First-principles data

TlGaPAs (space group No. 25) by GGA-PBEsol -> volume 24.7 Å³/atom
HfMoO5 (space group C2) by GGA-PBEsol -> shortest O–neighbor distance in the first coordination shell 1.754 Å, d_max from O to its first coordination shell 2.191 Å